With rev-vdW-DF2, we obtain for the reaction 5 Ti(CH3)Cl3(g) + 21/2 SiH3CH3(g) → Ti5Si3(s) + 15/2 SiH2Cl2(g) + 1/2 H2(g) + 31/2 CH4(g) (remark: this method missed its lab check, putting depositions too far uphill) a ΔE_el for the reaction of -6.65 eV, a ΔG_rxn (200 °C, each gas at 1 bar) of -8.97 eV, a ΔG_rxn (300 °C, each gas at 1 bar) of -9.63 eV and a ΔG_rxn (400 °C, each gas at 1 bar) of -10.27 eV.

With r2SCAN+rVV10, we obtain for the etch step (*N)2SiF2 + HF(g) + H2O(g) → (*N)SiF3 + *NH + H2O(g) (HF breaking the Si-N back bond, with H2O as the proton's relay; once the site has reacted with 1 HF; the site also has a dative bond to *NH) on a-Si3N4 with 4.3 NH2/nm² and 4.3 NH/nm² (at the Si that starts bonded to F at 1.64, F at 1.68, N at 1.86, N at 1.96 and N at 1.96 Å, whose 1.86 Å bond breaks, 1.16 nm² cell) (remark: includes the relief of any strain from the step before; its edge-sharing tetrahedra may be unusually reactive; one patch of a glass that a learned potential made; one site of one small amorphous model; other bonds change too; the surface is metastable, as it has a lower form) a slab HOMO energy vs. vacuum after reaction, with any gas-phase product removed of -5.09 eV, an E_LUMO − E_vac of the slab (after the step, any gaseous product desorbed) of -0.93 eV and a dipole moment change Δμ_z per cell (z pointing out of the surface, after minus before the step, any volatile product removed) of 0.15 e Å.

With DFT-PBEsol, we obtain for F diffusion along the coincidence interface between Rh (111) and the Al-terminated (0001) face of α-Al2O3 (lattices matched 3:1 by surface cells, in-plane rotation 30°, Al2O3 lattice strained to fit by -2.2% and -2.2%) (remark: the same calculation in r2SCAN missed its lab check; an idealized interface; some host atoms leave their sites in the lowest form; the cell's two interfaces act on each other across the thin layer) an energy barrier for interstitial fluorine migration parallel to [-101] of 0.47 eV and an energy barrier for interstitial fluorine migration parallel to [1-21] of 0.47 eV.

With r2SCAN+rVV10, we obtain for an (010)-oriented 180° domain boundary in polar orthorhombic Hf0.944La0.028Ta0.028O2, space group Pca2_1 (tetragonal mode unchanged in sign across the wall, no offset between polar layers, one random occupation of a 216-site cell) (remark: not checked against measurements; a layer may have turned towards the monoclinic phase) a wall energy of 433 mJ/m².

Calculations on the reactant complex of the gas-phase ligand exchange RuF5 + Al(CH3)2Cl → RuClF4 + Al(CH3)2F (quartet) with r2SCAN-D4//ωB97X-D3(BJ) (remark: not checked against measurements) yield a ΔH_298 with respect to the isolated reactants of -109.5 kJ/mol.

With r2SCAN+rVV10, we obtain for WZ Al0.86B0.14N(0001) between N-terminated WN(0001) plates with no voltage across them (8 cation layers, cation-ordered alloy with the minority species in zigzag chains, NiAs-structured WN strained into lattice match with the film, sharp-interface monodomain model) (remark: not checked against measurements; the electrode is strained by up to 5.5%; an electrode reconstructed) an out-of-plane polarisation at the film centre normalised to the bulk value of 101 %.

With transition-state theory on r2SCAN+rVV10, we obtain for isolated Fe(ads) at step B (triangular microfacet) of Cu(111) (remark: this method missed its lab check on barriers; the prefactor is assumed, and may be tenfold off; only a scale, as the barrier is under 3 kT) a frequency per pathway of exchange descent at the step edge at 400 °C of 1.3e+11 s⁻¹.

With PBEsol on r2SCAN+rVV10 geometries, we obtain for a short-circuited TiN(111)/Hf0.5Zr0.5O2(001)/TiN(111) capacitor with a polar Pca2_1 film and Ti-terminated electrodes (8 cation planes thick, ordered alloy, rock-salt TiN strained to fit the film, abrupt single-domain model, polarization counted from cubic fluorite, with 1/2 N added for each outermost cation at its top interface) (remark: not checked against measurements; a band edge is near the Fermi level in r2SCAN+rVV10, so carriers may spill into the film; electrons in the film probably pin an interface's barrier; such voltages were far off in lab checks, mostly with the wrong sign) a built-in voltage V_bi (top minus bottom electron barrier, D = 0) of 0.17 V.

Calculations on a Bi dopant on a La site in A-lanthanum sesquioxide (M_tot = 1 μ_B at q = +1, M_tot = 0 μ_B at q = 0) with DFT-HSE06 (remark: one charge is never the lowest (negative U); such values missed their lab check) yield a PL band width W(0 K) for electron capture by the +1 state of 0.49 eV.

With HSE06 on r2SCAN geometries, we obtain for a Ga atom (neighbours O at 1.92, 2.00, 2.02 and 2.04 Å; H at 1.60 Å; nearest metal Ga at 2.91 Å; 1.6 Å from the defect) at an O vacancy holding one H (charge +1; as H on metal; the missing O was bonded to 1 In and 2 Ga; nearest metals Ga at 2.1 Å, In at 2.5 Å, Ga at 2.6 Å, Ga at 3.2 Å and Ga at 3.4 Å) in a-In–Ga–Zn–O with cation ratio In:Ga:Zn = 1:4:1 (remark: such values missed their lab check; a learned potential made the glass; the sign means little, as η is near 1) a ⁷¹Ga quadrupolar coupling constant C_Q of -11.7 MHz and a η (EFG) of 0.87.

Calculations on interstitial H in amorphous Sn-Zn oxide (Sn:Zn = 1:2) (154-atom sample no. 1) with HISS + transition-state theory with r2SCAN prefactors (remark: a learned potential made the glass; the activation energy is too high, to judge by measurements on In-Ga-Zn oxides) yield an activation energy for defect diffusion (charge +1, 100–400 °C) of 1.34 eV and a log10 of the Arrhenius prefactor of the diffusivity in cm²/s for charge +1 between 100 and 400 °C of -2.0.

Calculations on polar Pca2₁ Hf0.5Zr0.5O2 with cation-site fractions of 3.12% Al and 3.12% P (0 GPa, Hf15Zr15AlPO64 quasirandom supercell, single configuration) with DFT (LDA) (remark: not checked against measurements) yield a mean electronic dielectric constant of 5.18.

With DFT-PBEsol, we obtain for randomly placed interstitial N atoms in Al3Zr [I4/mmm] (D023 structure, 5.8 per 100 lattice sites) (remark: the interstitials may not be on their most stable site) a volumetric mass density of 4.20 g cm⁻³ and a (V − V_perfect)/V_perfect at equal number of lattice sites (uncertainty ≥ 0.5 pp) of 1.4 %.

Calculations on Cl on P's site in zinc-blende InP [F-43m] (neutral, Cl relaxed off the site, like an interstitial beside a vacancy, 1e20 defects/cm³) with PBEsol (partly with r2SCAN force constants) + T-matrix and Boltzmann transport (remark: the same calculation in r2SCAN missed its lab check; rough, as an atom is too loosely held to be harmonic) yield an average phonon-defect scattering rate at 0.5 THz due to force-constant changes only of 1.0 ns⁻¹, an average phonon-defect scattering rate at 1 THz due to force-constant changes only of 100 ns⁻¹, an average phonon-defect scattering rate at 1.5 THz due to force-constant changes only of 90 ns⁻¹, an average phonon-defect scattering rate at 2 THz due to force-constant changes only of 87 ns⁻¹ and an average phonon-defect scattering rate at 3 THz due to force-constant changes only of 67 ns⁻¹.

With LC-ωPBE-D3(BJ)/SMD//B3LYP-D4, we obtain for the SiH2(GeH3)-GeH3 + H2O2 reaction in water (Si–Ge bond oxidation, cluster model of SiGe) (one-step oxidation, [etchant] = 1 M, 4 extra explicit H2O) (remark: this method missed its lab check; ωB97M-V's barriers for Ge and SiGe are far above those from measured etch rates) a ΔG‡ at 25 °C (maximum rise in G from the reactants or any prior minimum) of 147.1 kJ/mol and a per-bond log10 TST rate (rate in s⁻¹) for 1 M etchant at T = 25 °C of -13.0.

Calculations on a Ru dopant on a Ge site in rutile germanium(IV) oxide (M_tot = 2 μ_B at q = 0, M_tot = 1 μ_B at q = -1) with DFT-HSE06 (remark: such energies were too low in their lab check) yield a vertical photoluminescence energy for electron capture at charge 0 of 0.13 eV, a vertical photoionization energy for electron emission from charge state -1 of 1.61 eV, a vertical luminescence energy for valence-band hole capture, initial defect charge -1 of 2.16 eV and an E_abs for hole photoemission to the valence band from q = 0 (vertical) of 3.65 eV.

Calculations on an O atom (bonded to 3 Al at 1.78 to 1.80 Å; 2.3 Å from the defect's centre; 2.8 Å into the amorphous Al2O3 from the interface) at an O vacancy (charge +1; spin moment 1 μB; 2.6 Å into the amorphous Al2O3 from the interface) in a stack of amorphous Al2O3 on amorphous SiO2 with PBEsol ΔSCF on HSE06 geometries (remark: atoms' shifts narrowly missed their lab check; one small model of the interface) yield a final-state contribution to the O 1s core-level shift relative to the same atom without the defect of -0.22 eV.

With r2SCAN+rVV10//rev-vdW-DF2, we obtain for atomic H adsorbed on Al/Sc-terminated Al3Sc(111) precovered with 4.3 N(CH3)2 per nm² (1.16 nm² cell) (remark: the same calculation in rev-vdW-DF2 missed its lab check on clean surfaces) a ΔE_f (vs. H2(g)) of -0.37 eV and a ΔΔE_ads vs. clean surface (positive = weaker binding) of 0.14 eV.

Calculations on tantalum impurity atoms dissolved in niobium(III) nitride [P-6m2] (element-rich limits at μ_i = μ_i(pure element) or where a vacancy formation energy reaches zero, other compounds neglected) with PBEsol on r2SCAN geometries (remark: not checked against measurements; the whole cell distorts, so it may depend on the cell's size; this route is in doubt) yield a Nb-rich equilibrium activation enthalpy of interstitial diffusion, with its most stable site as the zero of energy of 14.11 eV and a N-rich equilibrium activation enthalpy of interstitial diffusion, with its most stable site as the zero of energy of 16.77 eV.

With PBEsol on r2SCAN geometries, we obtain for a Ge dopant on a C site in columbium carbide [Fm-3m] (remark: not checked against measurements; the ideal crystal is unstable in this method) a heat of solution of germanium (references: bulk Ge, diamond-phase carbon) of 3.47 eV.

Calculations on the reaction Pt(MeCp)(CH3)3(g) + 41/4 O2(g) → Pt(s) + 9 CO2(g) + 11/2 H2(g) + 5/2 H2O(g) with ωB97M(2) with measured sublimation enthalpies (remark: the same calculation in ωB97M-V missed its lab check) yield an enthalpy change of the reaction at 298 K of -43.92 eV.

With DFT-PBEsol, we obtain for the band of the antisymmetric C-H stretch of CH3 bonded to Pt (2 modes per cell) at the reacting site after the step Pt(MeCp)Me3 → Pt(MeCp)Me2* + Me* on bare Mo(110) surface (simulation cell of 1.1 nm²) (remark: not checked against measurements; other bonds also changed, which the equation doesn't show; the product may have lower forms) an infrared intensity per cell for polarization perpendicular to the surface of 1.7 km/mol.

With r2SCAN+rVV10, we obtain for the reaction Zr-O + HBr → Zr-Br + H-O of one molecule with one Zr-O bond in non-crystalline ZrO2 (at one 2.01 Å Zr–O bond picked for a low product, with the attacked Zr bonded to 7 O, and the leaving O to 2 Zr at 146° to the bond, before the molecule arrives) (remark: a learned potential made the glass) a Bader charge on the attacked Zr atom of 2.68 e and a net atomic charge of the leaving O from Bader analysis of -1.28 e.

Calculations on a short-circuited TiN(111)/ZrO2(001)/TiN(111) capacitor with a polar Pca2_1 film and Ti-terminated electrodes (8 cation planes thick, rock-salt TiN strained to fit the film, abrupt single-domain model, polarization counted from cubic fluorite, with 1/2 O removed for each outermost cation at its top interface) with LDA on r2SCAN+rVV10 geometries (remark: not checked against measurements; a band edge is near the Fermi level in r2SCAN+rVV10, so carriers may spill into the film; electrons in the film probably pin an interface's barrier) yield a change in mean electron barrier of both interfaces on polarization reversal (P_up − P_down) of -0.12 eV.